Within r²SCAN, ZrRh6Al5 (Cmmm) is found to have a g(EF) of 0.29 per eV per atom. Ca6P3F (Cmc21) was studied in r2SCAN+rVV10, where its g(EF) equals 0.34 per eV per atom. cubic La3SnC (Pm-3m, No. 221) was studied in r²SCAN, where its E_f equals -0.62 eV per atom. Within r2SCAN+U, monoclinic MnAlO(PO4) (P21/c, No. 14) is found to have a spacing between the uppermost valence band and the next one of like spin of 0.35 eV.